DFT results

Calculations on the (001) surface of MoAlB MAB phase [Cmcm] (9.3 Å film) with WC yield a work function of 4.2 eV.

Calculations on the (010) facet of ordered NiGe0.5Si0.5 [Pmc21] (11.2 Å film) with GGA-PBEsol yield a work function of 4.2 eV.

Calculations on a sheet of Ce2TeI2 [R-3m] (2 layers) with PBE+D3(BJ) yield a work function of 3.8 eV.

Calculations on the (11-20) facet of CeNiAs [P63/mmc] (6.1 Å film) with GGA-PBEsol yield a work function of 3.4 eV.